Computed values

Q: What does r²SCAN give for MgAg3Ga7 in P3m1?
A: The states at the Fermi level is 0.34 per eV per atom.

Task: estimate the r²SCAN result for Mg₃Pd₃Ga in No. 166.
Answer: states at the Fermi level 0.44 per eV per atom

Task: estimate the r²SCAN result for TiVN in No. 14.
Answer: states at the Fermi level 0.46 per eV per atom

Task: estimate the r²SCAN result for Nb₂Ir₂In in No. 127.
Answer: states at the Fermi level 0.51 per eV per atom

Task: estimate the r²SCAN result for Pd₃PtCu₆ in No. 11.
Answer: states at the Fermi level 0.24 per eV per atom

Q: What does r²SCAN give for Co3Ni2Ir6 in P-1?
A: The states at the Fermi level is 0.90 per eV per atom.

Q: What does r²SCAN give for Ca2Pt3In in R-3m?
A: The states at the Fermi level is 0.41 per eV per atom.

Task: estimate the r²SCAN result for Ca2YScSe4 in P2/m.
Answer: states at the Fermi level 0.44 per eV per atom

Q: What does r²SCAN give for MgAu₂In in No. 225?
A: The states at the Fermi level is 0.25 per eV per atom.

Task: estimate the r²SCAN result for Bi₆AuO₁₂ in No. 148.
Answer: states at the Fermi level 0.47 per eV per atom

Task: estimate the r²SCAN result for Zr6IrSn in Pm-3.
Answer: states at the Fermi level 1.23 per eV per atom

Q: What does r²SCAN give for Sc₅In in No. 38?
A: The states at the Fermi level is 0.94 per eV per atom.

Task: estimate the r²SCAN result for BaRu₂BP in No. 107.
Answer: states at the Fermi level 0.20 per eV per atom

Task: estimate the r²SCAN result for SrNiPdGe₂ in No. 119.
Answer: states at the Fermi level 0.59 per eV per atom

Task: estimate the r²SCAN result for FeIrP in F-43m.
Answer: states at the Fermi level 0.56 per eV per atom

Q: What does r²SCAN give for Sr₂MnPt₄Si₃ in No. 115?
A: The states at the Fermi level is 0.37 per eV per atom.

Task: estimate the r²SCAN result for ScTiGa₆ in No. 123.
Answer: states at the Fermi level 0.32 per eV per atom

Task: estimate the r²SCAN result for MgNbNi₆ in No. 123.
Answer: states at the Fermi level 0.53 per eV per atom

Q: What does r²SCAN give for Zr₄TiCu in No. 123?
A: The states at the Fermi level is 0.96 per eV per atom.

Q: What does r²SCAN give for Ta₈CN₇ in No. 225?
A: The states at the Fermi level is 0.40 per eV per atom.

Task: estimate the r²SCAN result for ScMgZn₂ in No. 194.
Answer: states at the Fermi level 0.34 per eV per atom

Task: estimate the r²SCAN result for Ca5Cu3 in P4/mmm.
Answer: states at the Fermi level 0.80 per eV per atom

Task: estimate the r²SCAN result for Y₂Rh₃Ga in No. 166.
Answer: states at the Fermi level 0.45 per eV per atom

Q: What does r2SCAN+rVV10 give for Sc₃Bi₂Se in No. 12?
A: The states at the Fermi level is 0.43 per eV per atom.